DFT results

crystal  case  theory  remark  O 1s XPS binding energy referred to the vacuum level of the surface before adsorption and calibrated to a single measured peak [eV]  XPS chemical shift of O 1s from the substrate component [eV]
α-cristobalite SiO₂(101) slab with single (Q3) silanols at a coverage of 4.9 nm⁻²  surface O atom (bonded to Si, and to Hf of the adsorbate; 0.4 Å below the adsorbate-free surface's top heavy atom) beside the adsorbed product of the step O-H* + HfCp(NMe2)3 → O-Hf(NMe2)3* + CpH, coverage 0.61 per nm²  HSE06 ΔSCF on r²SCAN+rVV10 geometries  its lab check passed, but had no case like this; the product may have lower forms  536.36  -1.59